Ba2SrCaO4 in P2/m, +5.4% shear strain between [100] and [010] by rigid-ion Morse (force field) => ΔE vs. the undeformed cell 6.087 meV/atom, σ_shear 2.031 GPa
FeNi2Te4 (iron nickel telluride) in C2/m, no. 12 by DFT (r2SCAN) => atomic volume 19.9 Å^3/atom
Cu2GaInSSe3 in P1, no. 1 by DFT (LDA) => atomic volume 21.5 Å^3/atom
intermetallic CoNiCu10 in C2/m, no. 12 by SevenNet-l3i5 (machine-learned potential) => polycrystalline transverse sound velocity 2.333 km/s, θD from the mean sound velocity 345.4 K